Calculated properties

crystal  system  method  remark  net Bader charge of the platinum atom in the ground state [e]  Pt Bader charge (core-hole state, incl. hole charge) [e]
clean Pt(111)  surface Pt atom (bonded to 9 Pt, and to Al of the adsorbate; level with the adsorbate-free surface's top heavy atom; one of 3 alike) beside reacted AlEt3 (split into C2H5Al (on Pt) and 2 × C2H5 (on Pt)), areal coverage of 0.94 per square nanometer  r²SCAN on r²SCAN+rVV10 geometries  other products may be lower  -0.45  -0.32